Simulation summary

formula, space group, case, method, remark, result
Q³ α-cristobalite SiO₂(101) surface (4.9 SiOH nm⁻²), -, "band of the symmetric C-H stretch of CH2 bonded to C and N (mixed with the symmetric C-H stretch of CH3 bonded to C; 2 modes per cell) at the reacting site after the step O-SiMe3* + SiH2(NEt2)2 → O-SiH2(NEt2)* + SiMe3(NEt2) (earlier: SiMe3(NMe2) binds at O-H and loses NMe2 as HNMe2), in-plane cell area of 1.6 nm²", rev-vdW-DF2, the product may have lower forms, mean length of the bonds involved in the stretch 1.106 Å
m-ZrO₂, -, "Mn_Zr, charge -1, spin 2, about C1 symmetry, nucleus: O with 3 Zr at 2.09 to 2.19 Å and 1 Mn at 2.28 Å, 2.28 Å from the atom with the most spin", r²SCAN on HSE06 geometries, in a test radical the isotropic part was over 25% off the all-electron value, isotropic hyperfine parameter a for ¹⁷O -12.3 MHz; anisotropic ¹⁷O hyperfine coupling constant b (A∥ = a + 2b) -1.83 MHz
Sr-doped antipolar orthorhombic Pbca Hf₀.₅Zr₀.₅O₂ with 3.12% Sr on the cation sites and 1.56% charge-compensating O vacancies on the O sites, -, "film constrained in plane to the (111) net of the polar phase, biaxially strained by -3%, own lowest-energy orientation, alloy modeled by one Zr₁₆Hf₁₅SrO₆₃ SQS", HSE06 on r²SCAN+rVV10 geometries, not checked against measurements, calculated band-gap energy (counting any defect levels) 5.63 eV
3C-SiC, "F4̄3m, cubic", "Pd_C, in the q = +2 charge state", PBEsol (partly with r²SCAN force constants) + T-matrix, "not checked against measurements; the defect's scattering is probably a little low; a charged defect's resonance can depend on the cell's size; from a small supercell, whose images affect the defect strongly", "lowest resonant phonon-scattering frequency, sharp or broad, from the scattering phase shifts 2.4 THz"
OH-terminated amorphous HfO₂ (6.7 OH nm⁻²), -, "C atom (bonded to 3 H and N; one of 2 alike) of intact adsorbed SiH3(NMe2), adsorbed at an areal density of 0.84/nm²", r²SCAN on r²SCAN+rVV10 geometries, "one small patch, and a learned potential made the glass", "Bader charge on C in the ground state 0.35 e; Bader charge on C in the core-hole state, including the charge of the hole -0.78 e; gain in QTAIM electron population of the adsorbate due to the core hole (exaggerates the charge transfer) 0.12; difference between the highest and lowest initial-state C 1s shifts of like atoms 0.13 eV"
gallium phosphide (GaP), "F4̄3m, cubic", "Li interstitial at the P-core Lomer dislocation, Burgers vector 1/2⟨110⟩, line along ⟨110⟩, glide plane (001), core structure: 5/7 ring, one defect per 15.4 Å of line", HSE06 on r²SCAN geometries, "not checked against measurements; includes the potential of a charged line, which depends on the cell; the crystal between the cell's cores is strongly sheared", "charge transition level ε(+1/-1) at the dislocation core, relative to the bulk VBM 1.09 eV"
a-Ga-Zn-O (cation ratio Ga:Zn = 1:2), -, "O atom (bonded to 1 Ga and 2 Zn; 2.77 Å from the defect) at an O vacancy (charge +2; the missing O was bonded to 2 Ga and 2 Zn; nearest metals Zn at 2.1 Å, Ga at 2.5 Å, Ga at 2.6 Å, Ga at 2.6 Å and Zn at 2.7 Å)", HSE06 on r²SCAN geometries, such values missed their lab check; a learned potential made the glass, ¹⁷O C_Q 3.38 MHz
cubic Y₂O₃, "Ia3̄, cubic", "Va_Y-N_O complex, charge +1, spin 1/2, on the Y site with 6 O at a mean 2.28 Å, about C1 symmetry, nucleus: N with 2 O at 1.36 Å and 2 Y at 2.87 to 2.94 Å, part of the defect and with the most spin", r²SCAN on HSE06 geometries, in a test radical the isotropic part was over 25% off the all-electron value, isotropic ¹⁴N hfcc 60.2 MHz; nitrogen-14 anisotropic hyperfine parameter (A∥ − a)/2 39.2 MHz